{"compound": "WMo2Si6", "space_group": "#21", "system": "(001) surface, t_film = 6.6 Å", "method": "PBEsol", "workfunction [eV]": 4.36}